Formula  Space group  System  Functional  Remark  Result
fluorite calcium difluoride  -  He hopping between interstitial positions, path: the lowest for long-range travel, charge 0  r2SCAN meta-GGA  not checked against measurements  migration barrier at a hydrostatic volume change of -1.5% 1.606 eV; migration barrier at a hydrostatic volume change of +1.5% 1.501 eV; migration barrier at -2% biaxial strain in the (001) plane in the most favourable orientation 1.623 eV; migration barrier at -1% strain under uniaxial stress along [110] in the most favourable orientation 1.557 eV; migration barrier at +1% strain under uniaxial stress along [110] in the most favourable orientation 1.529 eV
Pt  Fm-3m  In migration by the vacancy mechanism, path: the lowest for long-range travel, on Pt's site, paired with a vacancy of Pt  GGA-PBEsol  this method missed its lab check  migration barrier at a hydrostatic volume change of -1.5% 1.446 eV; migration barrier at a hydrostatic volume change of +1.5% 1.313 eV; migration barrier at -2% biaxial strain in the (111) plane in the most favourable orientation 1.358 eV; migration barrier at +2% biaxial strain in the (111) plane in the most favourable orientation 1.271 eV; migration barrier at -1% strain under uniaxial stress along [100] in the most favourable orientation 1.328 eV; migration barrier at +1% strain under uniaxial stress along [100] in the most favourable orientation 1.284 eV
cubic yttrium sesquioxide  Ia-3  vacancy-mediated N diffusion on the O sublattice, path: the lowest for long-range travel, charge -1  r2SCAN meta-GGA  a rival form or path lies close; not checked against measurements  migration barrier at a hydrostatic volume change of -1.5% 2.114 eV; migration barrier at a hydrostatic volume change of +1.5% 2.076 eV; migration barrier at -2% biaxial strain in the (001) plane in the most favourable orientation 2.029 eV; migration barrier at +2% biaxial strain in the (001) plane in the most favourable orientation 2.019 eV; migration barrier at -1% strain under uniaxial stress along [110] in the most favourable orientation 2.089 eV; migration barrier at +1% strain under uniaxial stress along [110] in the most favourable orientation 2.075 eV
hafnon (hafnium(IV) silicate)  -  Ru hopping between interstitial positions, path: the lowest for long-range travel along one line, charge +2  r2SCAN meta-GGA  a change of spin could lower the barrier; the supercell may bias an open shell's anisotropy; a doubtful electronic state; not checked against measurements  migration barrier at a hydrostatic volume change of -1.5% 2.253 eV; migration barrier at a hydrostatic volume change of +1.5% 1.971 eV; migration barrier at -2% biaxial strain in the (001) plane 2.594 eV; migration barrier at +2% biaxial strain in the (001) plane 1.566 eV; migration barrier at -1% strain under uniaxial stress along [100] in the most favourable orientation 2.288 eV; migration barrier at +1% strain under uniaxial stress along [100] in the most favourable orientation 2.042 eV
θ-Al2O3  C2/m  Ni migration by the interstitial mechanism, path: the lowest for long-range travel along one line, charge 0  r2SCAN meta-GGA  not checked against measurements  migration barrier at a hydrostatic volume change of -1.5% 0.421 eV; migration barrier at a hydrostatic volume change of +1.5% 0.450 eV; migration barrier at -2% biaxial strain in the (001) plane 0.361 eV; migration barrier at +2% biaxial strain in the (001) plane 0.507 eV; migration barrier at -1% strain under uniaxial stress along [100] 0.442 eV; migration barrier at +1% strain under uniaxial stress along [100] 0.426 eV
Ag  Fm-3m  In migration by the vacancy mechanism, path: the lowest for long-range travel, on Ag's site, paired with a vacancy of Ag  GGA-PBEsol  a rival form or path lies close; this method missed its lab check  migration barrier at a hydrostatic volume change of -1.5% 0.771 eV; migration barrier at a hydrostatic volume change of +1.5% 0.708 eV; migration barrier at -2% biaxial strain in the (111) plane in the most favourable orientation 0.777 eV; migration barrier at +2% biaxial strain in the (111) plane in the most favourable orientation 0.666 eV; migration barrier at -1% strain under uniaxial stress along [100] in the most favourable orientation 0.715 eV; migration barrier at +1% strain under uniaxial stress along [100] in the most favourable orientation 0.685 eV
nickel (Ni)  -  vacancy-mediated Mo diffusion on the Ni sublattice, path: the lowest for long-range travel  RPBE  a rival form or path lies close; this method missed its lab check  migration barrier at a hydrostatic volume change of -1.5% 1.075 eV; migration barrier at a hydrostatic volume change of +1.5% 1.089 eV; migration barrier at -2% biaxial strain in the (111) plane in the most favourable orientation 1.006 eV; migration barrier at +2% biaxial strain in the (111) plane in the most favourable orientation 1.032 eV; migration barrier at -1% strain under uniaxial stress along [100] in the most favourable orientation 1.042 eV; migration barrier at +1% strain under uniaxial stress along [100] in the most favourable orientation 1.012 eV
anatase titanium(IV) oxide  -  Zn hopping between interstitial positions, path: the lowest for long-range travel, charge +2  r2SCAN meta-GGA  not checked against measurements  migration barrier at a hydrostatic volume change of -1.5% 0.685 eV; migration barrier at a hydrostatic volume change of +1.5% 0.608 eV; migration barrier at -2% biaxial strain in the (001) plane 0.518 eV; migration barrier at +2% biaxial strain in the (001) plane 0.759 eV; migration barrier at -1% strain under uniaxial stress along [100] in the most favourable orientation 0.581 eV; migration barrier at +1% strain under uniaxial stress along [100] in the most favourable orientation 0.634 eV